Within sX-LDA, a sheet of TeS2 (C2) (2 layers) is found to have an electron affinity of 4.08 eV.
MgNi3 (P63/mmc, hexagonal) was studied in HSE, where its magnetic moment equals 0.41 μB per atom.
Zr6RuBi2 (P31m, trigonal) was studied in HSEsol, where its density of states within about 0.4 eV of the Fermi level equals 0.691 states/eV per atom.
A Se-on-S substitution (next to 3 W) in a sheet of TaW2SnS8 (sublattice concentration 1/32) was studied in GAM (remark: doubtful), where its work function equals 5.75 eV.